Formula  Space group  System  Method  Remark  Result
cobalt distannide  I4/mcm, tetragonal  Na-on-Co substitution, 1 in 8  PET-OMat-S (machine-learned potential)  -  substitution energy 1.1 eV
tavorite-type LiCoSO4F  -  Fe-on-Co substitution (site 1 of 2), 1 in 4  r²SCAN  -  lattice parameter along the a axis 5.176 Å; lattice parameter b 5.409 Å; lattice constant c 7.198 Å; average distance from the dopant site to its 6 nearest neighbors 2.090 Å; relative change in volume per atom 0.660 %
Fe3 Mn2 Ni1 Pt6  C2/m, monoclinic  -  HSE06  not the ground state; doubtful: the cell isn't fully relaxed  density of states within about 0.4 eV of the Fermi energy 0.239 states/eV per atom; spin polarization around the Fermi energy -14.28 %; largest local magnetic moment (spin contribution) 4.330 μ_B; enthalpy of mixing ΔH_mix from the P4/mmm end members FePt2Ni and FePt2Mn 22.77 meV atom⁻¹
Se10 Sn3 Zr2  C2/m, monoclinic  -  rVV10  -  incompressibility 33 GPa
Ti2VC3  I4/mmm  (100) surface, 9.0 Å film  HSE06  -  density of states within about 0.2 eV of the Fermi energy 0.290 states/eV per atom
Br6 Ca2 Pb1  -  2D form  HSE06  -  electron affinity (EA) 3.2 eV
delafossite ScCuO2  R-3m, rhombohedral  (11-20)-oriented surface, 6.4 Å film  r²SCAN  -  electron affinity (EA) 1.8 eV
Al4 Fe5 Si1  P4/mmm, tetragonal  -  PBEsol+DMFT  -  maximum PM-phase persistent d-shell moment 0.561 μ_B; largest equal-time local magnetic moment of any d shell 1.712 μ_B
ordered Mg0.25Zn0.75Pd  P4/mmm, tetragonal  neutral Pd-on-Zn antisite defect (site 2 of 3), 32-atom cell  HSE06  -  density of states within about 0.4 eV of the Fermi energy 0.173 states/eV per atom
Mg1 S3 Te1 Zn3  P3m1, trigonal  -  SCAN0  -  calculated largest gap near EF 2.248 eV; calculated E_gap (HOMO-LUMO) 2.248 eV
Nb1 Pd2  Immm, orthorhombic  (010)-oriented surface, 11.7 Å film  HSE03  doubtful: it includes the strain energy of another functional's geometry  specific surface energy 2.4 J/m2
MnAl  Pm-3m  Sn substituting for Mn, 1 in 16  r²SCAN  -  substitution energy 2.4 eV
As2 In5 N3  R-3m, rhombohedral  (11-20)-oriented surface, 3.5 Å film  GGA-PBEsol  -  specific surface energy 0.4 J/m2
Nb3IrPt2  P4/mmm  (110) surface, 6.0 Å film  r²SCAN  -  WF 4.5 eV
As1 Fe2 Nb1 P1 Zr1  Pmn2_1, orthorhombic  -  GGA-PBEsol  -  density of states within about 0.4 eV of the Fermi energy 0.705 states/eV per atom; enthalpy of mixing ΔH_mix from the Pmn21 end members ZrNbFe2P2 and ZrNbFe2As2 7.331 meV atom⁻¹
Co1 Ni1 Zr2  P2_1/m, monoclinic  (010)-oriented surface, 6.0 Å film  HISS  doubtful: it includes the strain energy of another functional's geometry  specific surface energy 2.1 J/m2